Simulation summary

With DFT-r2SCAN, we obtain for a 2D sheet of SnSeTe (remark: doubtful) a work function φ of 5.39 eV. With DFT-PBE, we obtain for a 2D sheet of Sb₂TaNbS₈ (both in-plane lattice constants changed by -0.5%) a work function φ of 5.58 eV. With DFT-PBEsol, we obtain for a 2D sheet of MoSnS₂Te₂ (remark: doubtful) a work function φ of 4.73 eV. Calculations on a 2D sheet of NbMoS₃Se (both in-plane lattice constants changed by -1%) with DFT-PBEsol (remark: doubtful) yield a work function φ of 5.93 eV. With DFT-PBE, we obtain for a sheet of Nb2Te3Se (remark: doubtful) a work function φ of 4.73 eV. Calculations on a 2D sheet of TaWTe₄ with DFT (LDA) yield a work function φ of 5.17 eV. With DFT-r2SCAN, we obtain for a sheet of TlInNb2S4Se4 (remark: doubtful) a work function φ of 5.83 eV. Calculations on a sheet of Ga2SeTe2 with DFT-PBEsol yield a work function φ of 5.07 eV. Calculations on a sheet of TaSe2 (+3% uniaxial strain along a shortest lattice vector, other dimensions held) with DFT-r2SCAN yield a work function φ of 5.55 eV. With DFT-r2SCAN, we obtain for a 2D sheet of Ge₂Sb₂S₅ (at the lattice parameters of Ge₂Al₂S₅) (remark: doubtful) a work function φ of 4.61 eV. Calculations on a 2D sheet of Ca₂CuO₂Br₂ with DFT (LDA) yield a work function φ of 5.67 eV. Calculations on a 2D sheet of TiOCl (both in-plane lattice constants changed by -2.4%) with DFT-PBE yield a work function φ of 5.09 eV. Calculations on a 2D sheet of GeSc₂SeTe₃ with DFT-PBEsol (remark: doubtful) yield a work function φ of 4.70 eV. With DFT (LDA), we obtain for a 2D sheet of ZrSnTe₄ a work function φ of 5.40 eV. With DFT-PBE, we obtain for a sheet of HfSeTe (on the lattice of MoSeTe) a work function φ of 4.44 eV. With revPBE, we obtain for a sheet of Ta2Se3S (remark: doubtful) a work function φ of 5.44 eV.